aluminum nitride (AlN) [P6_3mc, #186], N primary knock-on atom (PKA), wurtzite phase, primary knock-on atom with 4 Al nearest neighbors, 192-atom simulation cell, T = 0 K, initial velocity toward one of them ~3° off the bond, 3° from the vector to a nearest neighbor and 71° from the c-axis, aimed 0.1 Å wide of the Al atom 1.9 Å ahead by r²SCAN molecular dynamics (remark: not checked against measurements; from the kinematics of one head-on collision with a free atom) => minimum incident Xe ion energy to transfer the threshold displacement energy (any surviving defect) 107 eV, electron beam energy threshold for any lasting displacement damage 200 keV
tungsten sulfide (WS2), S primary knock-on atom (PKA), 2H polytype, bonded to 3 W, 150-atom cell at 0 K, at r2SCAN+rVV10's lattice, kicked about 3° off the line of one of its bonds, away from that neighbour, 98° from pointing at a bonded neighbour, 133° from the c axis, on a line that passes 0.3 Å from the S atom 4.8 Å ahead by r²SCAN molecular dynamics (remark: not checked against measurements; from the kinematics of one head-on collision with a free atom) => minimum incident Xe ion energy to transfer the threshold displacement energy (any surviving defect) 15.1 eV, electron beam energy threshold for any lasting displacement damage 124 keV
aluminum oxide (Al2O3), Al primary knock-on atom (PKA), corundum lattice, primary knock-on atom with 6 bonds to O, 190-atom simulation cell at 0 K, initial velocity along [1 -0.12 -0.88 -0.05], 38° off the direction of a bond partner, impact parameter 0.8 Å for the Al atom 2.7 Å ahead by r²SCAN molecular dynamics (remark: this method missed its lab check in oxides; from the kinematics of one head-on collision with a free atom) => minimum incident Xe ion energy to transfer the threshold displacement energy (any surviving defect) 137 eV, electron beam energy threshold for any lasting displacement damage 600 keV
magnesium oxide (MgO) [Fm-3m, #225], O primary knock-on atom (PKA), PKA coordinated by 6 Mg, 184-atom supercell, 0 K, recoil direction [-0.38 0.53 1], 33° from the direction to a bonded neighbor, impact parameter 1.1 Å with the Mg atom 1.8 Å ahead by r²SCAN molecular dynamics (remark: this method missed its lab check in oxides; from the kinematics of one head-on collision with a free atom) => minimum incident Xe ion energy to transfer the threshold displacement energy (any surviving defect) 88.3 eV, electron beam energy threshold for any lasting displacement damage 207 keV
SiGe [F-43m, #216], Ge primary knock-on atom (PKA), PKA coordinated by 4 Si, 144-atom supercell, 0 K, recoil direction [0.17 -1 0.01], 48° from the direction to a bonded neighbor, impact parameter 1.6 Å with the Si atom 4.3 Å ahead by r²SCAN molecular dynamics (remark: not checked against measurements; from the kinematics of one head-on collision with a free atom) => minimum incident Xe ion energy to transfer the threshold displacement energy (any surviving defect) 19.6 eV, electron beam energy threshold for any lasting displacement damage 422 keV
Si [Fd-3m], recoiling Si atom, bonded to 4 Si, 144-atom cell at 0 K, kicked along [0.77 -1 0.16], 43° from pointing at a bonded neighbour, on a line that passes 0.7 Å from the Si atom 3.8 Å ahead by r²SCAN molecular dynamics (remark: not checked against measurements; may be too low, as the damage wasn't relaxed; from the kinematics of one head-on collision with a free atom) => minimum incident Xe ion energy to transfer the threshold displacement energy (any surviving defect) 23.6 eV, electron beam energy threshold for any lasting displacement damage 153 keV